When TiAlC2 (space group P4/mmm) is calculated with r²SCAN-L, the volume per atom is 10.0 Å³ per atom.
We ran r²SCAN on NaLiSrBr4 (space group Cm) (under 4 GPa) and found that its lowest ω_opt(Γ) (< 0 if imaginary) is 43.24 cm^-1.
We ran MACE-MPA-0 (machine-learned potential) on LaIr2Zn2B (space group P4/mmm) and found that its c44 is 65.99 GPa, its Poisson's ratio (Voigt–Reuss–Hill average) is 0.275, its polycrystalline longitudinal sound velocity is 4.715 km/s, its S-wave velocity of the polycrystalline material is 2.626 km/s and its Debye temperature from elastic wave velocities is 339.8 K.
We ran r²SCAN+D3(BJ)-ATM on BaSr2CaO4 (space group P4/mmm) and found that its harmonic average of the effective mass of holes over crystal directions is 0.844 m_e and its highest phonon frequency at q = 0 for the cell used in the calculation is 346.9 cm^-1.
When AlScZr2 (space group P4mm) is calculated with r²SCAN, the product of resistivity and electron mean free path in the ab plane is 10.71 10⁻¹⁶ Ω m² and the ρλ product along [001] is 28.25 10⁻¹⁶ Ω m².
When Ca4La4IrRu (space group I4/mmm) is calculated with PBEsol+DMFT, the highest long-lived on-site d-electron moment in the paramagnetic (PM) phase is 0.060 μB, the largest instantaneous d-shell magnetic moment is 1.412 μB and the quasiparticle mass renormalisation is 1.005.
We ran PET-OMat-S (machine-learned potential) on LaGaTeSe (space group Pmc21) and found that its volume per atom is 27.3 Å³ per atom.
We ran PBEsol on Fr2TlIn3Cl6 (space group Amm2) (remark: doubtful: the cells may differ in a second way, such as a distortion that only some of them made, so their differences needn't come from the stated change) and found that its volume per atom is 35.8 Å³ per atom.
When CaMg2SeS2 (space group Immm) is calculated with PBEsol, the ε(0) is 28.3.
We ran LDA on NbB2 (space group P63/mmc) and found that its density of states N(E) averaged over approximately EF ± 0.4 eV is 0.126 states/eV per atom.
When InAl4PAs4 (space group R3m) is calculated with MS2, the heat of formation is -0.53 eV/atom.
When VWRhPd (space group Pmmm) is calculated with PBEsol, the S-wave velocity of the polycrystalline material is 3.250 km/s and the Debye temperature from elastic wave velocities is 447.7 K.
When MgSb2 (space group Pna21) is calculated with LDA (remark: doubtful), the average electronic part of the relative permittivity is 10.90 and the zero-frequency electronic refractive index (directional average) is 3.302.
When PtPdGeSi (space group Pmn21) (at the lattice parameters of PtNiGeSi) is calculated with HSE06, the calculated energy gap is 0.00 eV.
When NiAs-type ScTe is calculated with HISS, the calculated energy gap is 0.00 eV.
When Be2Si2P3Bi (space group C2) is calculated with HSE06, the avg. NN distance at the Bi site (4 neighbors) is 2.511 Å.